Computed values

RuPtNi2Al4 [P4/mmm], Ag at the Pt position (Ag_Pt), 1-in-4 replacement by HSE06 hybrid DFT (remark: doubtful: it includes the strain energy of another functional's geometry) => substitution energy 2.94 eV
Cs2SeF4Cl2 [I4/m], (101) surface plane, film 5.8 angstroms in thickness by HISS+SOC => calculated band gap 4.46 eV
Nb2VMo [F-43m] by PET-OMat-S (machine-learned potential) => formation energy per atom 0.00 eV per atom
CrMoAs2 [Pmc21], (010) surface plane, film 12.5 angstroms in thickness by r2SCAN meta-GGA => surface energy per unit area 2.30 J m⁻²